* TiTc(111) [Pm-3m]/ZnS(111)A [F-43m] interface, coincidence cell 2: r²SCAN+rVV10 with HSE06 band edges (remark: this method failed a lab check: a barrier's change between two metals on one substrate) Schottky barrier height for electrons 0.932 eV, Schottky barrier height for holes 2.47 eV
* P4/mmm TiAl(101) on Pna21 BeSiN2(010): r²SCAN+rVV10 with HSE06 band edges (remark: this method failed a lab check: a barrier's change between two metals on one substrate) Schottky barrier height for electrons 2.78 eV, Schottky barrier height for holes 3.72 eV
* Ta2C(0001) [P-3m1]/AlN(0001)A [P6_3mc] interface, coincidence cell 2: r²SCAN+rVV10 with HSE06 band edges (remark: this method failed a lab check: a barrier's change between two metals on one substrate) Schottky barrier height for electrons 2.39 eV, Schottky barrier height for holes 3.25 eV
* Ti5Se4(100) [I4/m]/BeS(110) [F-43m] interface: r²SCAN+rVV10 with HSE06 band edges (remark: this method failed a lab check: a barrier's change between two metals on one substrate) Schottky barrier height for electrons 0.560 eV, Schottky barrier height for holes 3.52 eV
* Cu(001) on MgO(110) (rock salt structure): r²SCAN+rVV10 with HSE06 band edges Schottky barrier height for electrons 3.08 eV
* Cd(0001) [P6_3/mmc]/AlSb(111)B [F-43m] interface, coincidence cell 2: r²SCAN+rVV10 with HSE06 band edges (remark: this method failed a lab check: a barrier's change between two metals on one substrate) Schottky barrier height for electrons 1.25 eV, Schottky barrier height for holes 0.300 eV
* P4/mbm Ta3B2(100) on P42/mnm SnO2(110): r²SCAN+rVV10 with HSE06 band edges (remark: this method failed a lab check: a barrier's change between two metals on one substrate) Schottky barrier height for electrons -0.479 eV, Schottky barrier height for holes 3.33 eV
* TiN(100) [Fm-3m]/SiC2N4(100) [Pn-3m] interface: r²SCAN+rVV10 with HSE06 band edges (remark: this method failed a lab check: a barrier's change between two metals on one substrate) Schottky barrier height for electrons 2.48 eV, Schottky barrier height for holes 3.09 eV
* P4/mmm PdHg(110) on R-3 BaSnF6(11-20): r²SCAN+rVV10 with HSE06 band edges (remark: this method failed a lab check: a barrier's change between two metals on one substrate) Schottky barrier height for electrons 0.932 eV, Schottky barrier height for holes 6.82 eV
* Al(110) [Fm-3m]/Cs2PtC2(10-10) [P-3m1] interface: r²SCAN+rVV10 with HSE06 band edges (remark: this method failed a lab check: a barrier's change between two metals on one substrate) Schottky barrier height for electrons 1.47 eV, Schottky barrier height for holes 0.0424 eV
* Zn(0001) [P6_3/mmc]/ZnS(100) [F-43m] interface: r²SCAN+rVV10 with HSE06 band edges (remark: this method failed a lab check: a barrier's change between two metals on one substrate) Schottky barrier height for electrons 1.64 eV, Schottky barrier height for holes 1.77 eV
* FePd(100) [P4/mmm]/ZnGeP2(110) [I-42d] interface: r²SCAN+rVV10 with HSE06 band edges (remark: this method failed a lab check: a barrier's change between two metals on one substrate) Schottky barrier height for electrons 1.10 eV, Schottky barrier height for holes 0.766 eV